Computed values

DFT (r2SCAN) gives NbTiCSi (R3m) a D_calc of 5.520 g cm⁻³, a mean NN distance of 2.286 angstrom, an a-axis lattice constant of 3.078 angstrom, a length of lattice vector c of 19.89 angstrom and a Nb-site bond length averaged over the 3 nearest neighbours of 2.192 angstrom.
DFT (PBEsol) gives YLuO3 (R-3c) (remark: without LO-TO splitting) an ω_max(Γ) of 653 cm-1.
DFT (LDA) predicts that C16H4F6P2Se2 (P-1) (at 3 GPa) has a hole effective mass (harmonic mean over directions) of 1.708 m_0.
WC predicts that CaZn2S3 (C2/m) has an E_f of -1.18 eV per atom.